gaseous TeCl(OtBu), name: (tert-butoxo)chlorotellurium by binary-encounter-Bethe (BEB) theory on Hartree-Fock orbitals with an ωB97M-V threshold (remark: this method missed its lab check) -> peak electron-impact total ionization cross section (TICS) 19.3 Å²
gaseous i-Si4H10, name: isotetrasilane by binary-encounter-Bethe (BEB) theory on Hartree-Fock orbitals with an ωB97M-V threshold (remark: this method missed its lab check) -> peak electron-impact total ionization cross section (TICS) 17.1 Å²
gaseous TaCl4(Me-amd), name: tetrachloro(N,N'-dimethylacetamidinato)tantalum by binary-encounter-Bethe (BEB) theory on Hartree-Fock orbitals with an ωB97M-V threshold (remark: not checked against measurements) -> peak electron-impact total ionization cross section (TICS) 28.9 Å², electron ionization (EI) cross-section peak energy 76 eV
gaseous HfCl4(OMe2), name: tetrachloro(dimethyl ether)hafnium by binary-encounter-Bethe (BEB) theory on G0W0 levels//ωB97X-D3(BJ) (remark: not checked against measurements) -> peak electron-impact total ionization cross section (TICS) 25.3 Å², electron ionization (EI) cross-section peak energy 72 eV
gaseous IrMe, name: methyliridium by binary-encounter-Bethe (BEB) theory on G0W0 levels//ωB97X-D3(BJ) (remark: not checked against measurements) -> peak electron-impact total ionization cross section (TICS) 11.2 Å², electron ionization (EI) cross-section peak energy 66 eV
gaseous ZnEt(OMe), name: ethyl(methoxo)zinc by binary-encounter-Bethe (BEB) theory on G0W0 levels//ωB97X-D3(BJ) (remark: this method missed its lab check) -> peak electron-impact total ionization cross section (TICS) 13.9 Å²
gaseous SnH2(PH3), name: dihydrido(phosphine)tin by binary-encounter-Bethe (BEB) theory on G0W0 levels//ωB97X-D3(BJ) (remark: this method missed its lab check) -> peak electron-impact total ionization cross section (TICS) 11.3 Å²
gaseous TaBr, name: tantalum monobromide by binary-encounter-Bethe (BEB) theory on G0W0 levels//ωB97X-D3(BJ) (remark: not checked against measurements; a ground state's spin is unsure) -> peak electron-impact total ionization cross section (TICS) 11.5 Å², electron ionization (EI) cross-section peak energy 53 eV
gaseous IF2, name: iodine difluoride by binary-encounter-Bethe (BEB) theory on G0W0 levels//ωB97X-D3(BJ) (remark: this method missed its lab check) -> peak electron-impact total ionization cross section (TICS) 6.86 Å²
gaseous PH2Me, name: methylphosphine by binary-encounter-Bethe (BEB) theory on Hartree-Fock orbitals with an ωB97M-V threshold (remark: this method missed its lab check) -> peak electron-impact total ionization cross section (TICS) 7.38 Å²
gaseous SbCl2(NEtMe), name: dichloro(ethylmethylamido)antimony by binary-encounter-Bethe (BEB) theory on Hartree-Fock orbitals with an ωB97M-V threshold (remark: this method missed its lab check) -> peak electron-impact total ionization cross section (TICS) 20.2 Å²
gaseous MgH(OiPr), name: hydrido(isopropoxo)magnesium by binary-encounter-Bethe (BEB) theory on Hartree-Fock orbitals with an ωB97M-V threshold (remark: this method missed its lab check) -> peak electron-impact total ionization cross section (TICS) 12.9 Å²
gaseous BMeBr2, name: dibromo(methyl)borane by binary-encounter-Bethe (BEB) theory on G0W0 levels//ωB97X-D3(BJ) (remark: this method missed its lab check) -> peak electron-impact total ionization cross section (TICS) 13.4 Å²
gaseous GeMe2(OH)2, name: dihydroxydimethylgermane by binary-encounter-Bethe (BEB) theory on Hartree-Fock orbitals with an ωB97M-V threshold (remark: this method missed its lab check) -> peak electron-impact total ionization cross section (TICS) 12.0 Å²
gaseous CF2ClI, name: chlorodifluoroiodomethane by binary-encounter-Bethe (BEB) theory on Hartree-Fock orbitals with an ωB97M-V threshold (remark: this method missed its lab check) -> peak electron-impact total ionization cross section (TICS) 10.6 Å²
gaseous ZrMeCl2, name: dichloro(methyl)zirconium by binary-encounter-Bethe (BEB) theory on G0W0 levels//ωB97X-D3(BJ) (remark: not checked against measurements) -> peak electron-impact total ionization cross section (TICS) 15.2 Å², electron ionization (EI) cross-section peak energy 68 eV
gaseous InH2(NiPr2), name: (diisopropylamido)dihydridoindium by binary-encounter-Bethe (BEB) theory on Hartree-Fock orbitals with an ωB97M-V threshold (remark: this method missed its lab check) -> peak electron-impact total ionization cross section (TICS) 23.0 Å²
gaseous SiF4(thf), name: tetrafluoro(tetrahydrofuran)silicon by binary-encounter-Bethe (BEB) theory on Hartree-Fock orbitals with an ωB97M-V threshold (remark: this method missed its lab check) -> peak electron-impact total ionization cross section (TICS) 16.0 Å²
gaseous ZnCl2(NCMe), name: (acetonitrile)dichlorozinc by binary-encounter-Bethe (BEB) theory on Hartree-Fock orbitals with an ωB97M-V threshold (remark: this method missed its lab check) -> peak electron-impact total ionization cross section (TICS) 14.9 Å²
gaseous V(NtBu)Cl3, name: (tert-butylimido)trichlorovanadium by binary-encounter-Bethe (BEB) theory on Hartree-Fock orbitals with an ωB97M-V threshold (remark: not checked against measurements; its ionization threshold is unsure) -> peak electron-impact total ionization cross section (TICS) 23.4 Å², electron ionization (EI) cross-section peak energy 77 eV
gaseous CF2I2, name: difluorodiiodomethane by binary-encounter-Bethe (BEB) theory on G0W0 levels//ωB97X-D3(BJ) (remark: this method missed its lab check) -> peak electron-impact total ionization cross section (TICS) 13.8 Å²
gaseous C2F3Cl, name: chlorotrifluoroethylene by binary-encounter-Bethe (BEB) theory on G0W0 levels//ωB97X-D3(BJ) (remark: this method missed its lab check) -> peak electron-impact total ionization cross section (TICS) 9.69 Å²
gaseous SeMe(CF3), name: methyl(trifluoromethyl)selenium by binary-encounter-Bethe (BEB) theory on G0W0 levels//ωB97X-D3(BJ) (remark: this method missed its lab check) -> peak electron-impact total ionization cross section (TICS) 11.7 Å²
gaseous ZrEtCl, name: chloro(ethyl)zirconium by binary-encounter-Bethe (BEB) theory on G0W0 levels//ωB97X-D3(BJ) (remark: not checked against measurements; a ground state's spin is unsure) -> peak electron-impact total ionization cross section (TICS) 16.1 Å², electron ionization (EI) cross-section peak energy 64 eV